Q: What does a collision-limit estimate on r2SCAN-D4//PBE0-D3(BJ) give for the gas-phase reaction TiCp2I2 → TiCp2I + I (remark: not checked against measurements)?
A: The log10(k∞,max/s⁻¹) at 200 °C is -2.8, the log10(k∞,max/s⁻¹) at 300 °C is 0.7 and the log10(k∞,max/s⁻¹) at 400 °C is 3.2.

Q: What does a collision-limit estimate on PBE0-D3(BJ) give for the gas-phase reaction W(CO)5(NH3) → W(CO)4(NH3) + CO (remark: not checked against measurements)?
A: The log10(k∞,max/s⁻¹) at 200 °C is -1.3, the log10(k∞,max/s⁻¹) at 300 °C is 2.3 and the log10(k∞,max/s⁻¹) at 400 °C is 4.8.